Computed values

At the r²SCAN+rVV10 level, orthorhombic ZrNbMoS$_{5}$ [Cmcm] shows a calculated band gap of 0.00 eV.

At the the RPA on a reaction (on r²SCAN's orbitals, with some energies from r²SCAN) level, rock salt vanadium nitride [Fm$\bar{3}$m] (reaction: release_N2) (remark: from its rivals) shows an energy to give off N2 by the RPA of 3.17 eV per molecule.

According to r²SCAN+rVV10, LiBaBi [P63/mmc] has a density of 5.92 g/cm³ and a cohesive energy of 3.16 eV/atom.

According to HSE06+D3, triclinic MnRuO$_{3}$(SO$_{4}$) [P$\bar{1}$] has a net moment of 0.00 μB/atom.

According to r²SCAN+rVV10, Ga4Bi3Sb [P-43m] has a volume of 30.7 Å³/atom.

According to HSE06, trigonal Zn$_{6}$In$_{3}$GaAl$_{2}$S$_{15}$ [P31m] has a calculated band gap with spin-orbit coupling of 2.30 eV.

According to r²SCAN, hexagonal HfPdGe [P6$_{3}$mc] has a bulk modulus of 146 GPa.

According to PBEsol, ZrFeBi [F-43m] has a calculated band gap of 0.00 eV.

According to r²SCAN, tetragonal U$_{2}$TiC$_{2}$ [I4/mmm] has a largest atomic moment of 1.41 μB, a magnetisation of 0.00 T, a size of the spin polarisation at Fermi level of 0.00 % and a lead of parallel spins over the best other order of -19 meV per magnetic atom.

According to r²SCAN, a monoclinic Zr$_{4}$NiSi$_{4}$(10$\bar{1}$) slab [C2/m] (without spin polarization) has a work function of 3.54 eV.

At the r²SCAN+U level, orthorhombic Cu$_{2}$CoScO$_{5}$ [Pna2$_{1}$] shows a net moment of 0.22 μB/atom.

At the r²SCAN+U+rVV10 level, hexagonal Cu$_{3}$FeGa$_{2}$Rh$_{2}$O$_{9}$ [P$\bar{6}$m2] shows a density of 6.41 g/cm³ and an energy above competing phases of 54 meV/atom.

According to r²SCAN, orthorhombic Sr$_{5}$V$_{6}$O$_{18}$ [Pmmm] has a bulk modulus of 186 GPa.

At the r²SCAN level, monoclinic Co$_{3}$O$_{2}$F$_{4}$ [P2$_{1}$] shows a largest atomic moment of 2.64 μB, a magnetisation of 0.00 T and a lead of parallel spins over the best other order of -195 meV per magnetic atom.

According to r²SCAN+rVV10, tetragonal MgCrAs [P4/nmm] has an energy of formation of -0.46 eV/atom.

According to r²SCAN, CoNi [P-3m1] has a density of 9.19 g/cm³, an energy above competing phases of 32 meV/atom, a cohesive energy of 4.68 eV/atom and a states at Fermi level of 0.96 per eV per atom.